DFT results

bare TiN(100) vs. amorphous Al<sub>2</sub>O<sub>3</sub> (7.2 OH nm⁻²), initial uptake of MoO2Br2 with no inhibitor, precursor at 10 Pa | transition-state theory on r2SCAN+rVV10 (no better than guessing on published processes) (remark: this method missed its lab check on sticking probabilities; first steps on ideal surfaces, not a film's selectivity; one patch of a glass that a learned potential made; the slab has a lower form; this approach missed its lab check on selectivity; uptake on TiN(100) may be too high) | lg of the uptake rate on TiN(100) relative to that on Al<sub>2</sub>O<sub>3</sub>, at 250 °C 0.0 | lg of the uptake rate on TiN(100) relative to that on Al<sub>2</sub>O<sub>3</sub>, at 400 °C 0.0 | lg of the uptake rate on TiN(100) relative to that on Al<sub>2</sub>O<sub>3</sub>, at 550 °C 0.0